Within DFT-PBEsol, the Ni4Pt3 (010) surface [No. 71] (film thickness 8.9 Å) is found to have a specific surface energy of 2.46 J m-2.
The (10-11) surface of PbHfO3 [R-3] (13.9 Å film) was studied in PET-OMat-S (machine-learned potential), where its specific surface energy equals 0.82 J m-2.